DFT results

| Formula | Symmetry | System | Method | Result |
|---|---|---|---|---|
| O4 Sn1 Zn2 | #65 | at a temperature of 300 K | r²SCAN | median phonon MFP for thermal transport 54 nm; κ-weighted median phonon speed 3.2 km s⁻¹; thermal-conductivity-weighted median phonon lifetime 16 ps |
| O8 Sr6 Zr1 | #225 | - | r²SCAN | mean linear CTE at 300 K 10.8 ppm/K; average linear thermal expansion coefficient between 300 and 1000 K 11.8 ppm/K; coefficient of thermal expansion at 300 K in the full quasiharmonic approximation 11.4 ppm/K; Grüneisen parameter γ at 300 K 1.44; isochoric temperature derivative of pressure at 300 K 2.9 MPa/K; ZPE-induced relative change in equilibrium volume 0.64 % of volume |